Calculations on K2Cd2O3 (space group P21/c) with DFT-r2SCAN yield an energy above hull of 0.0 meV/atom, a cohesive energy of 3.05 eV/atom and a density of 4.58 g/cm³.